Simulation summary

compound, space group, case, functional, remark, E_vac − E_F [eV]
Hf2Co6B, -, "(111)-oriented slab, film thickness ~9 Å, plane indexed on the ordered lattice, Ni replacing the outermost Co atoms", hybrid DFT (HSE06), doubtful, 4.6
(1 1 0)-oriented orthorhombic Ir5Rh surface, Amm2, film 4.6 angstroms in thickness, DFT (r2SCAN), -, 5.3
(11-20)-oriented rhombohedral Ba6IrPt surface, R-3, film 7.6 angstroms in thickness, hybrid DFT (HSE06), -, 2.2
(1 0 0)-oriented tetragonal CaAgCuSi2 surface, I-4m2, film 4.1 angstroms in thickness, DFT (r2SCAN), -, 3.5